half-Heusler MgAuSn; PBE+D3+SOC; D(E) averaged from about 0.2 eV below to about 0.2 eV above E_F 0.337 states/eV per atom; average v_F 9.407 10⁵ m/s
CdSbSnI (space group Pmmn), P = 1 GPa; DFT (LDA); D(E) averaged from about 0.2 eV below to about 0.2 eV above E_F 0.371 states/eV per atom
face-centered cubic niobium; TPSS (remark: doubtful); D(E) averaged from about 0.2 eV below to about 0.2 eV above E_F 1.500 states/eV per atom
NiCuAl2 (space group P4/mmm), under uniaxial strain of +1% in the [001] direction; revPBE; D(E) averaged from about 0.2 eV below to about 0.2 eV above E_F 0.229 states/eV per atom; average v_F 9.097 10⁵ m/s; strain energy E_s 0.317 meV per atom; tension-positive uniaxial stress 0.883 GPa